Computed values

| crystal | symmetry | case | method | remark | surface energy γ [J m⁻²] |
|---|---|---|---|---|---|
| Fr2AgAuCl6 | I4/mmm | (100) surface, 14.5 Å film | SCAN+rVV10 | doubtful: it includes the strain energy of another functional's geometry | 0.22 |
| In2GaAlTe4 | C2 | (100) surface, 10.5 Å film | DFT-HSE06 | doubtful: it includes the strain energy of another functional's geometry | 0.26 |